[r2SCAN+U] Sr4CuZnW2O12 in P4/m: volume = 12.4 Å³ per atom
[r2SCAN] RbLiTb2S4 in Cmcm: volume = 24.1 Å³ per atom
[r2SCAN] CrCmS3 in Pnma: volume = 18.7 Å³ per atom
[r2SCAN] ZrTiAg in I4mm: volume = 19.1 Å³ per atom
[r2SCAN] CsZn4Sb3O12 in R3: volume = 12.8 Å³ per atom
[r2SCAN] ScMgPdPt in F-43m: volume = 16.7 Å³ per atom
[r2SCAN] ZrZn2Al5 in I4/mmm: volume = 16.4 Å³ per atom
[r2SCAN] TaRuSi in P-62m: volume = 14.6 Å³ per atom
[r2SCAN] Sr3Pd2Al9 in Immm: volume = 21.1 Å³ per atom
[r2SCAN+rVV10] Sr5Ga2As6 in Pbam: volume = 26.9 Å³ per atom
[r2SCAN] FeNi12In3 in P4/mmm: volume = 12.2 Å³ per atom
[r2SCAN] Ba3Ga2NbO9 in P-3m1: volume = 13.0 Å³ per atom
[r2SCAN] CaPuGe2O7 in C2: volume = 14.5 Å³ per atom
[r2SCAN] Y3InO in P63/mmc: volume = 22.4 Å³ per atom
[r2SCAN] La7In3 in Immm: volume = 32.6 Å³ per atom
[r2SCAN] CuMgAs2O7 in P21/c: volume = 12.0 Å³ per atom
[r2SCAN] Nb6FeSn in Pm-3: volume = 17.7 Å³ per atom
[r2SCAN] Zr4Co2N in Fd-3m: volume = 16.1 Å³ per atom
[r2SCAN] CeGdCu2O2Te2 in P4mm: volume = 19.5 Å³ per atom
[r2SCAN] Ba4Ag2N in P21/m: volume = 40.2 Å³ per atom
[r2SCAN+rVV10] MnAuSe2 in Ibam: volume = 23.2 Å³ per atom
[r2SCAN] Cu8Au2Si in C2/m: volume = 12.7 Å³ per atom
[r2SCAN] Mg3Rh2Cu in Cmmm: volume = 14.8 Å³ per atom
[r2SCAN] Sc11Pt4Al9 in Cmmm: volume = 19.0 Å³ per atom